DFT results

a-SiO₂ with 1.4 free OH/nm², ligand transfer O* + COCl2 → O-COCl* + Cl*, which hands Cl to a top Si atom (originally bonded to 4 O), surface unit cell of 1.45 nm² by rev-vdW-DF2//r2SCAN+rVV10 (remark: not checked against measurements; one patch of a glass that a learned potential made; the site is in a strained three-membered ring; the surface is metastable, as it has a lower form) -> E(TS) − E(adsorbed state) 1.54 eV, transition-state energy relative to the separated reactants 1.07 eV, reverse activation energy 2.24 eV, overall activation energy, taken as the largest climb from any state to a later one 1.54 eV